First-principles data

According to RPBE//rev-vdW-DF2, adsorbed CO2 on Mo(110) (remark: the same calculation in rev-vdW-DF2 missed its lab check) has an adsorption energy E_ads (negative = bound) of -0.58 eV and a formation energy relative to H2O(g), CH4(g) and H2(g) of 1.44 eV.